[r2SCAN with half a core hole] amorphous Ga-Zn oxide (Ga:Zn = 2:1), O atom (neighbours Ga at 1.79 Å (which has 4 O), Ga at 1.83 Å (4 O), Zn at 1.96 Å (4 O)), defect-free, quenched sample 4, 1 eV broadening, energy scale calibrated to ZnO's measured peak (remark: not checked against measurements; a learned potential made the glass): peak cross-section of the O K-edge absorption (1st of 2 peaks) = 1.47 Mb, peak cross-section of the O K-edge absorption (2nd of 2 peaks) = 0.72 Mb